Formula & Symmetry & Method & Result \\
\hline
AlPd$_8$Sb$_2$ & Immm, #71 & r2SCAN meta-GGA & imaginary part of the dielectric constant due to interband transitions at 0.5 eV 54; imaginary part of the dielectric constant due to interband transitions at 0.75 eV 44; imaginary part of the dielectric constant due to interband transitions at 1 eV 40; imaginary part of the dielectric constant due to interband transitions at 1.25 eV 34; imaginary part of the dielectric constant due to interband transitions at 1.5 eV 27; imaginary part of the dielectric constant due to interband transitions at 2 eV 18 \\
Ga$_8$Ni$_3$Zr$_3$ & C2/m, #12 & r2SCAN meta-GGA & imaginary part of the dielectric constant due to interband transitions at 3 eV 20; imaginary part of the dielectric constant due to interband transitions at 5 eV 12 \\
GaPtZr$_2$ & P2$_1$/m, #11 & r2SCAN meta-GGA & imaginary part of the dielectric constant due to interband transitions at 0.5 eV 68; imaginary part of the dielectric constant due to interband transitions at 0.75 eV 50; imaginary part of the dielectric constant due to interband transitions at 1 eV 33; imaginary part of the dielectric constant due to interband transitions at 1.25 eV 24; imaginary part of the dielectric constant due to interband transitions at 1.5 eV 23; imaginary part of the dielectric constant due to interband transitions at 2 eV 18 \\
Al$_2$PdRhLa & P4/nmm, #129 & r2SCAN meta-GGA & imaginary part of the dielectric constant due to interband transitions at 3 eV 11; imaginary part of the dielectric constant due to interband transitions at 5 eV 6.0 \\
NbPd14In & P4/mmm & r2SCAN meta-GGA & imaginary part of the dielectric constant due to interband transitions at 0.5 eV 86; imaginary part of the dielectric constant due to interband transitions at 0.75 eV 64; imaginary part of the dielectric constant due to interband transitions at 1 eV 47; imaginary part of the dielectric constant due to interband transitions at 1.25 eV 45; imaginary part of the dielectric constant due to interband transitions at 1.5 eV 46; imaginary part of the dielectric constant due to interband transitions at 2 eV 25 \\
RuLa$_3$Ca & Pm-3m, #221 & r2SCAN meta-GGA & imaginary part of the dielectric constant due to interband transitions at 3 eV 13; imaginary part of the dielectric constant due to interband transitions at 5 eV 3.9 \\
Sn$_3$Ir$_2$Y$_3$ & Cmcm, #63 & r2SCAN meta-GGA & imaginary part of the dielectric constant due to interband transitions at 0.5 eV 50; imaginary part of the dielectric constant due to interband transitions at 0.75 eV 32; imaginary part of the dielectric constant due to interband transitions at 1 eV 23; imaginary part of the dielectric constant due to interband transitions at 1.25 eV 22; imaginary part of the dielectric constant due to interband transitions at 1.5 eV 17; imaginary part of the dielectric constant due to interband transitions at 2 eV 12 \\
Zn$_2$Au$_4$Ca$_3$ & C2/m, #12 & r2SCAN meta-GGA & imaginary part of the dielectric constant due to interband transitions at 3 eV 6.2; imaginary part of the dielectric constant due to interband transitions at 5 eV 5.3 \\
SnIn$_3$ & Fm-3m, #225 & r2SCAN meta-GGA & imaginary part of the dielectric constant due to interband transitions at 3 eV 4.2; imaginary part of the dielectric constant due to interband transitions at 5 eV 0.84 \\
ScBiS$_2$ & C2/c, #15 & r²SCAN+rVV10 & imaginary part of the dielectric constant due to interband transitions at 0.5 eV 0.26; imaginary part of the dielectric constant due to interband transitions at 0.75 eV 0.11; imaginary part of the dielectric constant due to interband transitions at 1 eV 0.43; imaginary part of the dielectric constant due to interband transitions at 1.25 eV 1.8; imaginary part of the dielectric constant due to interband transitions at 1.5 eV 2.9; imaginary part of the dielectric constant due to interband transitions at 2 eV 8.2 \\
AuMoZrHf & P4mm, #99 & r2SCAN meta-GGA & imaginary part of the dielectric constant due to interband transitions at 3 eV 20; imaginary part of the dielectric constant due to interband transitions at 5 eV 11 \\
Zn$_8$Cu$_2$Pd & Imm2, #44 & r2SCAN meta-GGA & imaginary part of the dielectric constant due to interband transitions at 3 eV 14; imaginary part of the dielectric constant due to interband transitions at 5 eV 4.4 \\
Pt$_{12}$CaB$_6$ & R-3m, #166 & r2SCAN meta-GGA & imaginary part of the dielectric constant due to interband transitions at 0.5 eV 49; imaginary part of the dielectric constant due to interband transitions at 0.75 eV 49; imaginary part of the dielectric constant due to interband transitions at 1 eV 29; imaginary part of the dielectric constant due to interband transitions at 1.25 eV 30; imaginary part of the dielectric constant due to interband transitions at 1.5 eV 22; imaginary part of the dielectric constant due to interband transitions at 2 eV 19 \\
YbGa4 & I4/mmm & r2SCAN meta-GGA & imaginary part of the dielectric constant due to interband transitions at 0.5 eV 76; imaginary part of the dielectric constant due to interband transitions at 0.75 eV 63; imaginary part of the dielectric constant due to interband transitions at 1 eV 37; imaginary part of the dielectric constant due to interband transitions at 1.25 eV 29; imaginary part of the dielectric constant due to interband transitions at 1.5 eV 25; imaginary part of the dielectric constant due to interband transitions at 2 eV 27 \\
Zn$_2$PtNiZr$_2$Mg$_2$ & P-4m2, #115 & r2SCAN meta-GGA & imaginary part of the dielectric constant due to interband transitions at 0.5 eV 36; imaginary part of the dielectric constant due to interband transitions at 0.75 eV 41; imaginary part of the dielectric constant due to interband transitions at 1 eV 48; imaginary part of the dielectric constant due to interband transitions at 1.25 eV 35; imaginary part of the dielectric constant due to interband transitions at 1.5 eV 22; imaginary part of the dielectric constant due to interband transitions at 2 eV 15 \\
La2Ni3Rh & R-3m & r2SCAN meta-GGA & imaginary part of the dielectric constant due to interband transitions at 0.5 eV 37; imaginary part of the dielectric constant due to interband transitions at 0.75 eV 32; imaginary part of the dielectric constant due to interband transitions at 1 eV 49; imaginary part of the dielectric constant due to interband transitions at 1.25 eV 49; imaginary part of the dielectric constant due to interband transitions at 1.5 eV 33; imaginary part of the dielectric constant due to interband transitions at 2 eV 20 \\